DFT results

With r²SCAN, we obtain for tetragonal Sr₂Pd₄Ga₃Si [P4̄m2] an unscreened intraband plasma energy of 4.59 eV, a smallest eigenvalue of the unscreened plasma frequency tensor of 3.13 eV, a first (lowest) plasmon energy of 11.91 eV, a negative of the ratio of the real to the imaginary part of the permittivity at 633 nm of 1.2, a solar absorptance at zero transmittance of 29 % and a visible transmittance T_vis at a film thickness of 10 nm of 39 %.